Ba2CdP2 (space group Cmc21) was studied in r2SCAN, where its crystal density equals 4.84 g/cm^3, its energy relative to competing phases equals -57 meV atom⁻¹ and its cohesive energy (E_coh) equals 3.47 eV/atom.
Cs2Se (space group No. 62) was studied in r2SCAN, where its heat of formation equals -1.3 eV/atom.
MgRu2Si2 (space group No. 139) was studied in PBE, where its crystal density equals 5.89 g/cm^3, its energy relative to competing phases equals 2 meV atom⁻¹, its cohesive energy (E_coh) equals 5.33 eV/atom and its DOS(E_F) equals 0.22 per eV per atom.
Within r2SCAN+rVV10, AgPbUCl6 (space group No. 147) is found to have a net spin moment of 0.0 μB per atom.
Within the learned potential PET-MAD, at its own relaxed structure and not DFT's, Hf2NSe2 (space group No. 164) is found to have a volume V after geometry optimisation with a machine-learned force field of 19.50 Å3/atom, a ML-potential energy of formation for structures optimised with the same potential of -1.554 eV/atom and a formation energy with respect to competing phases, with relaxations and energies from the same ML interatomic potential of 127 meV atom⁻¹.
Within r2SCAN, TiRhSn (space group F-43m) is found to have a largest atomic magnetic moment of 0.66 μB, a magnetization of 0.20 T, a modulus of the electron spin polarization P(E_F) of 84 % and an energy by which FM order is favored over the best competing order of 32 meV per magnetic atom.
Within HSE06, Cs2AgNbS4 (space group No. 82) is found to have a theoretical bandgap of 2.3 eV.
Rb2CrAgH6 (space group No. 164) was studied in r2SCAN, where its largest atomic magnetic moment equals 2.13 μB, its magnetization equals 0.00 T and its energy by which FM order is favored over the best competing order equals -1 meV per magnetic atom.
Within r2SCAN+U, CsWCl5 (space group No. 83) is found to have a heat of formation of -1.4 eV/atom.
NaMoO2 (space group No. 2) was studied in r2SCAN+U, where its volume equals 11 Å3/atom.
Within r2SCAN+U, huntite-type LaFe3(BO3)4 is found to have a heat of formation of -2.5 eV/atom.
MgBi (space group No. 164) was studied in r2SCAN+rVV10, where its volume equals 31 Å3/atom.
Sc3Zr3N2S4 (space group No. 160) was studied in r2SCAN, where its heat of formation equals -1.9 eV/atom.
Within r2SCAN, KSnF5 (space group No. 123) is found to have a net spin moment of 0.0 μB per atom.
K2GeTeO6 (space group No. 163) was studied in HSE06, where its theoretical smallest direct gap equals 4.96 eV.
Within r2SCAN, Li2MoO4 (space group No. 5) is found to have a net spin moment of 0.0 μB per atom.
Within r2SCAN+rVV10, LiCrVCl6 (space group No. 146) is found to have a largest atomic magnetic moment of 2.84 μB, a magnetization of 0.37 T and an energy by which FM order is favored over the best competing order of 1 meV per magnetic atom.
Within r2SCAN+D4, SiPNCl6 (space group No. 1) is found to have a volume of 27 Å3/atom.
Within r2SCAN+rVV10, CsBi2F7 (space group Fm-3m) is found to have a crystal density of 6.14 g/cm^3, an energy relative to competing phases of 352 meV atom⁻¹ and a cohesive energy (E_coh) of 3.62 eV/atom.
CaPdGa (space group No. 62) was studied in r2SCAN, where its volume equals 20 Å3/atom.
RbMnF5 (space group No. 123) was studied in r2SCAN+U, where its volume equals 17 Å3/atom.
Mn4FeCr3F20 (space group No. 2) was studied in HSE06, where its net spin moment equals 0.9 μB per atom.
Within HSE06, Li2PtO6H6 (space group No. 162) is found to have a theoretical bandgap of 4.1 eV.
ThCrH8 (space group No. 38) was studied in PBE, where its crystal density equals 6.55 g/cm^3, its energy relative to competing phases equals 41 meV atom⁻¹, its cohesive energy (E_coh) equals 3.04 eV/atom and its DOS(E_F) equals 0.18 per eV per atom.
Within HSEsol, CuPN2 (space group No. 122) is found to have a volume of 9 Å3/atom.
Within HSE06, TiTeI2 (space group No. 12) is found to have a theoretical bandgap of 0.8 eV.
La2MgNiO6 (space group No. 148) was studied in PBE, where its net spin moment equals 0.0 μB per atom.
Yb3Fe5O12 (space group Ia-3d) was studied in r2SCAN+U, where its heat of formation equals -2.4 eV/atom.
Within PBE, KMnGa2As (space group P4/nmm) is found to have a largest atomic magnetic moment of 3.64 μB, a magnetization of 0.00 T, a modulus of the electron spin polarization P(E_F) of 0.0 % and an energy by which FM order is favored over the best competing order of -324 meV per magnetic atom.
3R-NbSe2 was studied in r2SCAN+D4, where its heat of formation equals -1.0 eV/atom.
Within r2SCAN+rVV10, CsCdScSe3 (space group No. 63) is found to have a crystal density of 5.01 g/cm^3, an energy relative to competing phases of 37 meV atom⁻¹ and a cohesive energy (E_coh) of 3.88 eV/atom.
Ge3As2 (space group No. 12) was studied in r2SCAN, where its volume equals 27 Å3/atom.